When SrAu2Ga2 (P4/nmm) (at 2 GPa) is calculated with HSEsol+SOC, the calculated band-gap energy is 0.0 eV.

When AlMoO2 (R-3m) (at 16 GPa) is calculated with DFT-HSE06, the calculated band-gap energy is 0.0 eV.

When C5H8N4O4 (Cc) (at 6 GPa) is calculated with r2SCAN+D4, the calculated band-gap energy is 3.4 eV.

We ran DFT-HSE06 on BiFeO3 (P4mm) (+2.4% uniaxial strain along [110], other dimensions held) and found that its calculated band-gap energy is 2.9 eV.

When La3In2Ga (P-3m1) is calculated with HISS+SOC, the calculated band-gap energy is 0.0 eV.

When RhNiMnTa (I-4m2) (uniaxially strained by +0.75% along [001]) is calculated with DFT-HSE06 (remark: doubtful: it relaxed to a cell whose proportions differ from the given one's by over 8%), the calculated band-gap energy is 0.0 eV.

When Cd2Ag3CuGe2S2Te6 (P1) (at 4 GPa) is calculated with DFT-HSE06, the calculated band-gap energy is 1.0 eV.

We ran DFT-HSE06 on Ag3Sc3Te2Se4 (C2/m) (applied [001]–[010] shear of +2.25%) and found that its calculated band-gap energy is 1.3 eV.

We ran DFT-r2SCAN on HfZnO3 (R3c) and found that its calculated band-gap energy is 4.3 eV.

We ran DD-r2SCANH on LaSH (P-6m2) (at 9 GPa) and found that its calculated band-gap energy is 3.1 eV.

We ran DFT-HSE06 on Mo5VSi2 (P-4m2) (at the lattice parameters of VMo5Ge2) and found that its calculated band-gap energy is 0.0 eV.

When NbLa3O7 (Cmcm) (uniaxially strained by +2.4% along [010]) is calculated with DD-PBE0, the calculated band-gap energy is 4.8 eV. In experiments on unstrained NbLa3O7 (phase not stated), the band gap is 3.9 eV (powder).

When CH3N3O2S (P-1) is calculated with optB86b-vdW, the calculated band-gap energy is 4.1 eV.

When GaPd2Ti2Sb (Pmn21) is calculated with DFT-PBEsol (remark: doubtful: it relaxed to a cell whose proportions differ from the given one's by over 8%), the calculated band-gap energy is 0.5 eV.

We ran HSEsol on Pt2HfNbSe8 (C2/m) and found that its calculated band-gap energy is 0.0 eV.

When VCa2O3 (Immm) is calculated with DFT-HSE06, the calculated band-gap energy is 3.6 eV.

We ran DFT-HSE06 on SnY4SbS2 (P2/m) (-1.6% biaxial strain parallel to (010)) and found that its calculated band-gap energy is 0.0 eV.

When ordered PbS0.5Te0.5 (Pmc21) is calculated with DFT-r2SCAN (remark: doubtful: it relaxed to a cell whose proportions differ from the given one's by over 8%), the calculated band-gap energy is 1.2 eV.

When Hf2SnV2Se10 (P-3m1) is calculated with rVV10, the calculated band-gap energy is 0.0 eV.

When BeAs2 (P21/c) (at 5 GPa) is calculated with PBEsol0, the calculated band-gap energy is 2.0 eV.

We ran PBE0 on Sn2Pb3MgS6 (P3m1) (at the lattice parameters of MgPb3Sn2Se6) and found that its calculated band-gap energy is 1.9 eV.

When SnZnLi2 (F-43m) is calculated with sX-LDA, the calculated band-gap energy is 0.0 eV.

We ran DFT-PBEsol on SnZnAg2S3Te (Cm) (ordering with Cm symmetry, 50% of pairs unlike) and found that its calculated band-gap energy is 0.0 eV.

We ran GW (G0W0@PBE) on AlGaScN3 (P3m1) (applied [0001]–[11-20] shear of +5.4%) and found that its calculated band-gap energy is 2.4 eV.